First-principles data

BaGaAl (P-6m2), (11-20) surface, 8.9 Å film
functional: PBEsol
E_surf: 0.9 J/m²

(10-10)-oriented Al3ZnLa3Si2 surface (#189), 18.7-Å-thick slab
functional: r²SCAN
E_surf: 1.0 J/m²